Computed values

Crystal, Case, Theory, Remark, Result
clean GaAs(001)-c(4×4)β surface, "reaction Sb(CH3)3(g) → Sb(CH3)2* + CH3* (dissociative adsorption) at the two atoms of one dimer (bare As and bare As), the dimer is the middle one of its block, 1.28 nm² cell", rev-vdW-DF2//r²SCAN+rVV10, not checked against measurements; one fragment hasn't reached its own site; other bonds change too, reaction energy (from the separated reactants to the product) 0.48 eV
the reaction CH3CC* → CH2CC* + H* on Al-terminated Ni2Al3(10-11), -, optB88-vdW//rev-vdW-DF2, not checked against measurements, reaction energy (each species adsorbed separately) -0.13 eV
the reaction HCOOH* → HCOO* + H* on Mo(110) precovered with 4.5 N(CH3)2 per nm², 1.12 nm² cell, optB88-vdW//rev-vdW-DF2, "not checked against measurements; the layer rearranges into a higher form than its reference, and a lower one may exist; an adsorbed state may be short-lived", reaction energy (each species adsorbed separately) -1.11 eV
vitreous Ga₂O₃, "reaction Ga-O + H2S → Ga-SH + H-O of one molecule with one Ga-O bond, at one 1.85 Å bond picked as typical, with the attacked Ga bonded to 5 O, and the leaving O to 2 Ga at an angle of 126° to the bond", r²SCAN+rVV10, this method missed its lab check on reaction energies; a learned potential made the glass; other bonds change too; the search is unsure in glasses with a metal; the attacked bond doesn't fully break, "reaction energy (from the free gas and the empty glass, negative if favourable) 0.66 eV"
vitreous Na₂Si₂O₅, "reaction Na-O + NH3 → Na-NH2 + H-O of one molecule with one Na-O bond, at one 2.27 Å bond picked for a low transition state, with the attacked Na bonded to 4 O, and the leaving O to 1 Si and 3 Na at angles of 88°, 120° and 139° to the bond", PBE0-D3(BJ) on r²SCAN+rVV10 geometries, the same calculation in r2SCAN+rVV10 missed its lab check on reaction energies; a learned potential made the glass; other bonds change too; the search is unsure in glasses with a metal; includes a lasting rearrangement of the glass, "reaction energy (from the free gas and the empty glass, negative if favourable) 0.17 eV"
α-cristobalite SiO₂(101) surface with 4.9 single silanols/nm², "etch step (*O)SiF3 + HF(g) + NH3(g) → *OH + NH3(g) + SiF4(g) (HF breaking the last Si-O back bond, with NH3 as the proton's relay), 1.63 nm² cell", HSE06-D3(BJ)//r²SCAN+rVV10 with a CCSD(T) cluster correction, not checked against measurements, "reaction energy (from the separated reactants to the separated products) 0.10 eV; reaction energy (from the separated reactants to the adsorbed products, before desorption) -0.92 eV; desorption energy of both gaseous products 1.02 eV"
clean Si(001)-(2×1) under +3.0% biaxial strain, "reaction C (second layer) + Si (top layer) → C (top layer) + Si (second layer) (direct exchange between the top two layers; the two bonded atoms swap places directly, with no adatom or vacancy to help), 2.51 nm² cell", r²SCAN+rVV10, not checked against measurements; a bare dimer is flat rather than buckled in some state; on this stretched face a flat dimer may be lower; the reference surface relaxed to a lower form; the surface rearranged as it relaxed, reaction energy -0.61 eV
step H₂O* + I* → HI* + OH* on the η2-CuAl(001) surface terminated by Al/Cu (setting b < c < a), -, optB88-vdW//rev-vdW-DF2, not checked against measurements, reaction energy (each species adsorbed separately) 0.78 eV
(0001) surface of β-Si₃N₄ with 6.0 NH₂ nm⁻² and 6.0 NH nm⁻², "etch step (*N)2(*NH)SiF + HF(g) + HF(g) → (*N)2SiF2···*NH2 + HF(g) (HF adding across the Si-N back bond (to *NH), with a second HF as the proton's relay), 1.50 nm² cell", HSE06-D3(BJ)//r²SCAN+rVV10, not checked against measurements, "reaction energy (from the separated reactants to the separated products) 0.20 eV; reaction energy (from the separated reactants to the adsorbed products, before desorption) -0.49 eV; desorption energy of the gaseous product 0.69 eV"
vitreous Hf₂Si₂O₅N₂, "reaction Hf-O + HBr → Hf-Br + H-O of one molecule with one Hf-O bond, at one 2.24 Å bond picked for a low product, with the attacked Hf bonded to 6 O, and the leaving O to 1 Si and 2 Hf at angles of 98° and 142° to the bond", rev-vdW-DF2 on r²SCAN+rVV10 geometries, the same calculation in r2SCAN+rVV10 missed its lab check on reaction energies; a learned potential made the glass; other bonds change too; the search is unsure in glasses with a metal; the molecule splits at another bond first, "reaction energy (from the free gas and the empty glass, negative if favourable) -0.90 eV"
reaction H₂O* → OH* + H* on Ru(10-15) precovered with 1.2 DMPD per nm², "1.69 nm² cell, dmpd: 2,4-dimethylpentadienyl", RPBE//rev-vdW-DF2, not checked against measurements, reaction energy (each species adsorbed separately) -0.73 eV
Si₂Cl₆* dissociation into SiCl₂SiCl₃* and Cl* on Si-terminated C54 TiSi₂(111) with 8.8 Si adatoms per nm², 1.36 nm² cell, rev-vdW-DF2, not checked against measurements, reaction energy (each species adsorbed separately) -0.64 eV